{"compound": "neutral La atom interacting with a second neutral La atom in vacuum", "system": "lowest state found, referenced to the free atoms", "method": "scalar-relativistic Hartree-Fock", "remark": "not checked against measurements", "interaction energy (0.35 Å apart) [eV]": 11151.0, "interaction energy (0.4 Å apart) [eV]": 7678.8, "interaction energy (0.45 Å apart) [eV]": 5455.6, "interaction energy (0.5 Å apart) [eV]": 3854.0, "interaction energy (0.6 Å apart) [eV]": 2115.7, "interaction energy (0.7 Å apart) [eV]": 1285.5}
{"compound": "Ar–Tc pair (neutral atoms, isolated)", "system": "lowest state found, referenced to the free atoms", "method": "scalar-relativistic ωB97M-V", "remark": "not checked against measurements", "interaction energy (1.2 Å apart) [eV]": 52.02, "interaction energy (1.3 Å apart) [eV]": 35.07, "interaction energy (1.4 Å apart) [eV]": 23.78, "interaction energy (1.5 Å apart) [eV]": 16.17, "interaction energy (1.6 Å apart) [eV]": 11.02, "interaction energy (1.8 Å apart) [eV]": 5.121}
{"compound": "neutral Rh atom interacting with a second neutral Rh atom in vacuum", "system": "lowest state found, referenced to the free atoms", "method": "scalar-relativistic LDA", "remark": "not checked against measurements", "interaction energy (0.8 Å apart) [eV]": 544.2, "interaction energy (0.9 Å apart) [eV]": 316.8, "interaction energy (1 Å apart) [eV]": 188.4, "interaction energy (1.1 Å apart) [eV]": 113.1, "interaction energy (1.2 Å apart) [eV]": 67.70, "interaction energy (1.3 Å apart) [eV]": 39.81}
{"compound": "Sr–Cs pair (neutral atoms, isolated)", "system": "lowest state found, referenced to the free atoms", "method": "scalar-relativistic LDA", "remark": "not checked against measurements", "interaction energy (3.75 Å apart) [eV]": 0.049, "interaction energy (4 Å apart) [eV]": -0.116, "interaction energy (4.4 Å apart) [eV]": -0.231}